Computed values

With PBE, we obtain for YSc2AlN4 (space group Cccm) (remark: doubtful) an electron effective mass of 0.25 m₀.